Within RPBE on r2SCAN geometries, P on Ru's site in amorphous Ru37Ta37N26 (mean over sites) (remark: not checked against measurements; a learned potential made the glass; only 1 site gave a value; sites were chosen for an easy hop of the host's atom) is found to have a binding energy to a neighboring Ru vacancy (positive = attractive) of 0.15 eV and an activation energy of the vacancy hop relative to that of Ru itself (difference in barriers minus vacancy binding) of -0.13 eV.
Within r²SCAN, Bi_Ru in a-Ru37Ta37N26 (averaged over the different sites) (remark: not checked against measurements; a learned potential made the glass; only 1 site gave a value; sites were chosen for an easy hop of the host's atom) is found to have a binding energy to a neighboring Ru vacancy (positive = attractive) of 0.05 eV.
Within RPBE on r2SCAN geometries, Ga_Ru in a-Ru50Ti50 (averaged over the different sites) (remark: not checked against measurements; a learned potential made the glass; sites were chosen for an easy hop of the host's atom) is found to have a binding energy to a neighboring Ru vacancy (positive = attractive) of -0.07 eV and an energy barrier for hopping into an adjacent Ru vacancy of 0.41 eV.
B_Ru in a-Ru46W28N26 (averaged over the different sites) was studied in r²SCAN (remark: not checked against measurements; a learned potential made the glass; some hops differ from the host atom's; only 1 site gave a value; sites were chosen for an easy hop of the host's atom), where its binding energy to a neighboring Ru vacancy (positive = attractive) equals -0.03 eV.
Li_Ru in a-Ru70Ta30 (averaged over the different sites) was studied in RPBE on r2SCAN geometries (remark: not checked against measurements; a learned potential made the glass; only 2 sites gave a value; sites were chosen for an easy hop of the host's atom), where its binding energy to a neighboring Ru vacancy (positive = attractive) equals 0.05 eV and its energy barrier for hopping into an adjacent Ru vacancy equals 0.09 eV.